Simulation summary

Task: estimate the r²SCAN+rVV10 result for Be3Pt2 (I4/mmm).
Answer: E_form -0.65 eV per atom

Q: What does vdW-DF-cx give for rock-salt SSn?
A: The E_form is -0.48 eV per atom.
Measurements on SSn (Pnma) find a formation enthalpy of -100 kJ/mol (298 K).

Task: estimate the r²SCAN result for BaPr2S4 (P2/m).
Answer: E_form -2.34 eV per atom

Task: estimate the r²SCAN result for GeLi3 (P6_3/mmc).
Answer: E_form -0.29 eV per atom

Q: What does r²SCAN give for AgHf2Na3O6 (C2/m)?
A: The E_form is -2.59 eV per atom.

Task: estimate the r²SCAN+rVV10 result for CdI2Li2Te (Imm2).
Answer: E_form -1.00 eV per atom

Task: estimate the HSE result for Ac2GaO10RbSb2 (P4/mmm).
Answer: E_form -2.19 eV per atom

Q: What does GGA-PBEsol give for Ru2PtBe (P4mm)?
A: The E_form is -0.25 eV per atom.

Task: estimate the optB86b-vdW result for SeTeZr2 (P-6m2).
Answer: E_form -1.17 eV per atom

Task: estimate the r²SCAN+rVV10 result for H4Na2Pd (I4/mmm).
Answer: E_form -0.30 eV per atom

Task: estimate the HSE result for Ba2O6PoTi (R-3).
Answer: E_form -2.47 eV per atom

Q: What does r²SCAN give for B2K2O6Zr (R-3m)?
A: The E_form is -2.85 eV per atom.

Q: What does r²SCAN give for OSeY (P4/nmm)?
A: The E_form is -2.71 eV per atom.

Task: estimate the r²SCAN result for SbSiTi2 (P6_3/mmc).
Answer: E_form -0.56 eV per atom

Q: What does r²SCAN give for Ti3Os (Pm-3n)?
A: The E_form is -0.32 eV per atom.

Q: What does GGA-PBEsol give for AuB2Ba2Ru2 (I4/mmm)?
A: The E_form is -0.37 eV per atom.